P-3m1 CaO2H2(0001) on F-43m boron nitride (100), coincidence cell 2 by r2SCAN+rVV10 → interfacial work of separation 2.00 J/m2, shortest interatomic distance across the interface 1.02 Å, dipole potential step across the interface -2.95 eV
bilayer SnS2 by r2SCAN+rVV10 (remark: this method failed a lab check: work of separation) → work of adhesion 0.243 J/m2
Fm-3m Cu(111) on R-3c ScBO3(10-14) by r2SCAN+rVV10 (remark: this method failed a lab check: work of separation) → interfacial work of separation 0.796 J/m2
P-421c Pd4Se(100) on P42/mnm tin dioxide (100) by r2SCAN+rVV10 (remark: this method failed a lab check: work of separation) → interfacial work of separation 1.18 J/m2
Im-3m potassium(100) on R-3c alumina(11-23) by r2SCAN+rVV10 (remark: this method failed a lab check: work of separation) → interfacial work of separation 1.15 J/m2
F-43m zinc sulfide (100) on P42/nmc hafnium oxide (100) by r2SCAN+rVV10 → interfacial work of separation 1.24 J/m2, shortest interatomic distance across the interface 1.95 Å, dipole potential step across the interface 1.09 eV
Pnma calcium titanate (100) on P2/c indium tantalate (110) by r2SCAN+rVV10 → interfacial work of separation 1.79 J/m2, shortest interatomic distance across the interface 1.97 Å, dipole potential step across the interface -0.0770 eV
F-43m beryllium telluride (100) on Pbca zinc monoarsenide (010) by r2SCAN+rVV10 → interfacial work of separation 0.617 J/m2, shortest interatomic distance across the interface 2.20 Å, dipole potential step across the interface 0.521 eV
P-3m1 silicon ditelluride (0001) on F-43m zinc sulfide (111)B, coincidence cell 3 by r2SCAN+rVV10 (remark: this method failed a lab check: work of separation) → interfacial work of separation 0.490 J/m2
Fm-3m sodium bromide (110) on R-3m RbHoSe2(10-14), coincidence cell 3 by r2SCAN+rVV10 → interfacial work of separation 0.470 J/m2, shortest interatomic distance across the interface 2.93 Å, dipole potential step across the interface 0.0481 eV
Pm-3m scandium trialuminide (111) on P-3m1 lanthanum oxide (0001) by r2SCAN+rVV10 (remark: this method failed a lab check: work of separation) → interfacial work of separation 1.06 J/m2
Pnma LaInO3(001) on Pm-3m SrZrO3(110) by r2SCAN+rVV10 → interfacial work of separation 2.96 J/m2, shortest interatomic distance across the interface 2.10 Å, dipole potential step across the interface -0.115 eV